DFT results

Compound, Symmetry, Method, Energy separation between the two highest valence bands [eV]
Pa2O5, C2/c, r²SCAN, 0.41
KNaNdTaO5, P4/nmm, r²SCAN, 0.38